Calculated properties

At the hybrid DFT (HSE06) level, rhombohedral RbBiIn2Br6 (R3, No. 146) shows a calculated electronic band gap of 3.14 eV.
At the DFT (r2SCAN) level, orthorhombic Ti3Cu4Ge4 (Immm, No. 71) shows a mean net atomic charge of Ti from Bader analysis of 1.35 e, a mean net atomic charge of Cu from Bader analysis of -0.23 e and a mean net atomic charge of Ge from Bader analysis of -0.79 e.
At the r2SCAN shifted to the HSE06 gap level, SnSbF5 (Cc) shows a long-wavelength index of refraction of 1.76, an electronic contribution to the dielectric constant of 3.09, a real refractive index (589 nm) of 1.80, a double refraction at long wavelengths of 0.070, a birefringence Δn at 589 nm of 0.082 and an Abbe number of 24.
According to DFT (r2SCAN), triclinic Ca5TiSn4(BO3)10 (P-1, No. 2) has a me* along a of 8.6 m0 and a b-axis electron effective mass of 32 m0.